Calculated properties

Formula & Symmetry & System & Method & Remark & Result \\
\hline
CaBi2O4 & C2/m & (001) surface, 12.2 Å film & HSE06 & - & valence band maximum below the vacuum level 6.27 eV \\
Ag2In2SSe3 & C2 & Ge substituting for In, 1 in 8 & vdW-DF2 & - & theoretical E_LUMO − E_HOMO 0.000 eV \\
BiMg6SbN & F-43m & - & r2SCAN & - & formation energy from the elements -0.42 eV atom⁻¹ \\
ScYK2Te4 & P2/m & neutral Y vacancy (V_Y), 32-atom cell & TM & doubtful: the moment doesn't fit the electron count, so bands are partly filled on this k-mesh & total spin moment per cell 2 μ_B; largest local spin magnetic moment μ_spin 0.221 μ_B \\
Sn3V2S10 & C2/m & atomically thin sheet, 1 layer & HSE06+D3(BJ) & doubtful: the cells may be in different spin or electronic states, so their differences needn't come from the stated change & largest local spin magnetic moment μ_spin 1.163 μ_B \\
V3Rh7 & C2/m & (100) surface, 13.3 Å film & r2SCAN+rVV10 & - & average DOS within approximately ±0.2 eV of the Fermi level 0.848 states/eV per atom \\
SnGeSeTe & Cm & - & r2SCAN & - & theoretical maximum gap around the Fermi energy 0.239 eV; theoretical E_LUMO − E_HOMO 0.239 eV \\
Al4Ag4Cu & I4/mmm & - & PBEsol & - & mean atomic volume 15.5 A^3/atom \\
ordered ZnS0.2Se0.6Te0.2 & R3m & As substitutional on S (As_S), 1 in 4 & HSE06 & doubtful: it includes the strain energy of another functional's geometry & energy of substitution 2.08 eV \\
Mo4CrTaC4 & P2/m & - & PBEsol & - & bulk modulus K 294 GPa \\
EuTiO3Cl & - & (100) film, about 9 Å thick, with Se for the outermost O & HSE06 & - & magnetic moment 1.00 μB/atom \\
Sc4Ga2CN & P-3m1 & neutral N-on-Sc antisite (next to 3 C), 32-atom cell, from the pure elements & optB88-vdW & doubtful: it includes the strain energy of another functional's geometry & formation energy E_f 5.71 eV \\